{"compound": "α-cristobalite SiO₂(101) with 4.9 Q³ silanols/nm²", "system": "F atom (in ClF2; bonded to Cl; F-Cl 1.64 Å) of reacted ClF3 (split into ClF2HO (with OH from the slab, with no bond to the surface) and F (on Si)), coverage = 0.61/nm2", "method": "PBEsol ΔSCF on r²SCAN+rVV10 geometries", "remark": "its lab check passed, but had no case like this; other products may be lower; less sure, as electrons probably drifted into a level that the hole pulls down", "F 1s XPS peak position on a binding-energy scale zeroed at the adsorbate-free surface's vacuum level and calibrated with one measured line [eV]": 692.22}
{"compound": "hydroxyl-terminated α-Al₂O₃(0001) at a bridging OH coverage of 15.3 nm⁻²", "system": "F atom (in F5W; bonded to W; accepting an H bond from O; one of 4 alike) of the adsorbed product of the step O-H* + WF6 → O-WF5* + HF, coverage = 0.73/nm2", "method": "HSE06 ΔSCF on r²SCAN+rVV10 geometries", "remark": "its lab check passed, but had no case like this; the product may have lower forms", "F 1s XPS peak position on a binding-energy scale zeroed at the adsorbate-free surface's vacuum level and calibrated with one measured line [eV]": 689.94}